First-principles data

Within HSE06@PBE, the (100) facet of stishovite (silicon dioxide) (4.2 Å film) is found to have an electron affinity of 3.76 eV. Experimentally, SiO2 (phase not stated) has an electron affinity of 0.9 eV.
Within DFT-PBEsol, a (110)-oriented film of AlAs (aluminium arsenide) (about 12 Å thick, with Sb for the outermost As) is found to have an electron affinity of 4.25 eV.
The (010) facet of M-type lutetium orthotantalate (space group C2/c, #15) (5.4 Å film) was studied in HSE06@PBE, where its electron affinity equals 2.78 eV.
A freestanding sheet of boehmite (AlHO2) (space group Cmc21, #36) (2 layers) was studied in PBE+D3(BJ), where its electron affinity equals 1.26 eV.